Formula & System & Functional & Remark & Result \\
\hline
zero-bias junction of FE Hf0.5Zr0.5O2(001) (Pca2_1) with Ti-terminated TiN(111) on both sides & 8 cation planes thick, ordered alloy, rock-salt TiN strained to fit the film, abrupt single-domain model, polarization counted from cubic fluorite, with W in place of the metal of the electrode's first plane at its top interface & TASK on r2SCAN+rVV10 geometries & not checked against measurements & difference between the polarities in the two interfaces' mean electron barrier (polarized up minus down) 0.51 eV \\
a-SiO2 (low density) containing one interstitial Rh atom & charge state +2, EF at midgap, averaged over the lowest-energy site of each cell & DD-PBE0 on r2SCAN geometries & not checked against measurements; the glass is a bond-switching model & solution energy (against a free Rh atom) 0.30 eV \\